{"compound": "α-Al2O3", "space_group": "R-3c", "system": "Ca on Al's site next to Hf on Al's site", "method": "HSE06 hybrid DFT", "net spin moment (charge +2) [μB]": 2, "net spin moment (charge +1) [μB]": 1, "net spin moment (charge 0) [μB]": 0, "net spin moment (charge -1) [μB]": 1, "net spin moment (charge -2) [μB]": 0}
{"compound": "m-HfO2", "system": "pair made of an interstitial N atom and an interstitial N atom", "method": "HSE06 hybrid DFT", "net spin moment (charge +4) [μB]": 0, "net spin moment (charge +2) [μB]": 0, "net spin moment (charge 0) [μB]": 0, "net spin moment (charge -1) [μB]": 1, "net spin moment (charge -2) [μB]": 0}